DFT results

formula & symmetry & functional & calculated density [g cm⁻³] & average nearest-neighbour interatomic distance [Å] & unit cell dimension a [Å] & unit cell dimension c [Å] & average distance from the Ti site to its 6 nearest neighbors [Å] \\
\hline
Sr2TiVO6 & P4/mmm & GGA-PBEsol & 5.364 & 2.076 & 3.852 & 7.721 & 1.938 \\